DFT results

compound	system	functional	remark	result
reaction Al(acac)(CH3)* → Al(acac)* + CH3* on Co(0001)	acac: acetylacetonate	optB88-vdW//rev-vdW-DF2	the same calculation in rev-vdW-DF2 missed its lab check	activation energy (Ea) relative to the adsorbed reactant state 1.01 eV
the reaction MoNBr* → MoBr* + N* on Mo/N-terminated β-Mo2N(001)	-	optB88-vdW//rev-vdW-DF2	the same calculation in rev-vdW-DF2 missed its lab check; the surface itself rearranges	activation energy (Ea) relative to the adsorbed reactant state 0.73 eV
MoO₂Cl* → MoOCl* + O* on the Si-terminated Mo₅Si₃(110) surface	-	optB88-vdW//rev-vdW-DF2	the same calculation in rev-vdW-DF2 missed its lab check; the saddle has no imaginary mode on a rigid slab	activation energy (Ea) relative to the adsorbed reactant state 0.37 eV
the reaction CH3OH* → CH2OH* + H* on Rh(111) precovered with 3.0 CH2CHCH2 per nm²	1.01 nm² cell	RPBE//rev-vdW-DF2	the reactant is unbound in this method, so this means little	activation energy (Ea) relative to the adsorbed reactant state 1.08 eV
H elimination from cyclo[C(CHCH₂)CHCHCHCH]* to give cyclo[C(CHCH₂)CCHCHCH]* + H* on the Si-terminated (011) face of IrSi (b < a < c)	-	optB88-vdW//rev-vdW-DF2	the same calculation in rev-vdW-DF2 missed its lab check	activation energy (Ea) relative to the adsorbed reactant state 1.14 eV
the reaction CH2C(O)CHC(CH2)O* → CH2C(O)CHC(CH)O* + H* on Mo(111)	-	r²SCAN+rVV10//rev-vdW-DF2	the same calculation in rev-vdW-DF2 missed its lab check	activation energy (Ea) relative to the adsorbed reactant state 1.04 eV
AlH₂* → AlH* + H* on Ru(0001)	-	rev-vdW-DF2	this method missed its lab check	activation energy (Ea) relative to the adsorbed reactant state 0.06 eV
HCOOH* → COOH* + H* on Ni(111)	-	rev-vdW-DF2	this method missed its lab check	activation energy (Ea) relative to the adsorbed reactant state 0.52 eV; transition-state energy relative to the gas-phase reactant -0.15 eV
decomposition of adsorbed SiClI₂ to adsorbed SiI₂ and adsorbed Cl on the silicon-terminated (101̄1) face of hexagonal MoSi₂	-	r²SCAN+rVV10//rev-vdW-DF2	the same calculation in rev-vdW-DF2 missed its lab check; the surface itself rearranges	activation energy (Ea) relative to the adsorbed reactant state 0.62 eV
the reaction Ni(tmeda)Cl2* → Ni(CH3N(CH3)CH2CHN(CH3)CH3)Cl2* + H* on Si-terminated NiSi2(111)	tmeda: tetramethylethylenediamine	RPBE//rev-vdW-DF2	may be bound too weakly, as this method favours another spin; a much lower path may exist; it probably has a faster way to split	activation energy (Ea) relative to the adsorbed reactant state 2.22 eV; transition-state energy relative to the gas-phase reactant 2.01 eV
AlH(CH₃)₂Br* → AlH(CH₃)Br* + CH₃* reaction on aluminum-terminated γ-TiAl(110)	-	optB88-vdW//rev-vdW-DF2	the same calculation in rev-vdW-DF2 missed its lab check; a bond is so stretched that an adsorbate may be little more than its pieces; further bonds break past the saddle	activation energy (Ea) relative to the adsorbed reactant state 0.26 eV
reaction SiCl2OC(CH3)(CHC(CH3)(O))* → SiClOC(CH3)(CHC(CH3)(O))* + Cl* on Ni/Si-terminated NiSi(010) (axes b < a < c)	-	optB88-vdW//rev-vdW-DF2	the same calculation in rev-vdW-DF2 missed its lab check	activation energy (Ea) relative to the adsorbed reactant state 0.05 eV
the reaction Al(CH3)F* → Al(CH3)* + F* on Al-terminated Al3Ti(110)	-	r²SCAN+rVV10//rev-vdW-DF2	the same calculation in rev-vdW-DF2 missed its lab check	activation energy (Ea) relative to the adsorbed reactant state 0.60 eV
decomposition of adsorbed Al(C₂H₅)Cl to adsorbed AlCl and adsorbed C₂H₅ on Al/Sc-terminated Al₃Sc(111)	-	r²SCAN+rVV10//rev-vdW-DF2	the same calculation in rev-vdW-DF2 missed its lab check	activation energy (Ea) relative to the adsorbed reactant state 1.08 eV
the reaction AlFI2* → AlFI* + I* on Al-terminated Al3Ta(110)	-	rev-vdW-DF2	this method missed its lab check; the top lies below the separated reactants or products	activation energy (Ea) relative to the adsorbed reactant state 0.47 eV; transition-state energy relative to the gas-phase reactant -2.18 eV
the reaction SiCl3F* → SiCl2F* + Cl* on Si-terminated C54-TiSi2(111)	-	RPBE//rev-vdW-DF2	the reactant is unbound in this method, so this means little	activation energy (Ea) relative to the adsorbed reactant state 0.91 eV